Formula & Symmetry & Case & Functional & Result \\
\hline
scandium dioxide (ScO$_{2}$) & C2/m & (001) biaxial strain, ε = +2.4% & DFT-HSE06 & computed band gap 5.19 eV \\
Sr$_{2}$SbTaO$_{6}$ & C2/m & at a pressure of 6 GPa & DFT-r2SCAN & enthalpy relative to the R-3 structure -2.050 meV/atom \\
Li2CdSTe & P3m1 & - & r2SCAN+SOC & electron effective mass 0.20 electron masses \\
K$_{2}$TlAs & Amm2 & - & SevenNet-0 (machine-learned potential) & formation energy -0.37 eV per atom \\